Calculated properties

Compound & Space group & System & Theory & Remark & Result \\
\hline
Ru2CuZn9 & P4/mmm, #123 & Ru_Zn^{×} center (site 4 of 4), simulation box of 48 atoms & r2SCAN & - & mean radial displacement of the defect's first coordination shell (positive outward) 0.003 Å; maximum host-atom displacement 0.127 Å \\
VCrRuGa(110) surface & F-43m, #216 & 4.2 Å thick & PBEsol+DMFT & - & largest long-lived d-shell local moment in the paramagnetic state 3.042 Bohr magnetons; maximum instantaneous local moment of a d shell 3.428 Bohr magnetons \\
neptunium(III) iodide (NpI3) & P63/m, #176 & (0001)-oriented surface, 6.8 Å thick & optPBE-vdW & not the ground state & ionisation energy 5.19 eV \\
Ti3TaNb & C2/m & (110) surface, 6.4 Å film & HSE06 & doubtful: it includes the strain energy of another functional's geometry & surface energy σ 2.26 J m⁻² \\